Computed values

RPBE-D3//r2SCAN+rVV10 predicts that O* on clean β-Si3N4(0001) (θ = 0.67 nm⁻²) (remark: not checked against measurements; the surface is metastable, as it has a lower form; a bond of the surface opens) has an adsorbate binding energy E_b (more negative = stronger binding) of -4.16 eV and an adsorption energy using one-half the total energy of free O2 as the zero of -1.26 eV. r²SCAN predicts that an O atom (neighbours Zn at 1.95 Å (which has 4 O), Zn at 2.01 Å (4 O), In at 2.23 Å (4 O), In at 2.30 Å (7 O); 2.72 Å from the defect) at an O vacancy (charge +1; the missing O was bonded to 1 In and 3 Zn; nearest metals In at 1.7 Å, Zn at 2.2 Å, Zn at 2.4 Å, Zn at 2.9 Å and Zn at 3.3 Å) in amorphous In-Zn oxide (In:Zn = 1:1) (remark: not checked against measurements; a learned potential made the glass; it may ionize in a larger cell; this form is never the stable one in HSE06) has a ¹⁷O a_iso of -43.5 MHz, a smallest-magnitude ¹⁷O A-tensor principal component of -32.7 MHz, an intermediate-magnitude principal value of the ¹⁷O hyperfine tensor of -32.9 MHz and a principal ¹⁷O HFCC (largest in magnitude) of -64.9 MHz.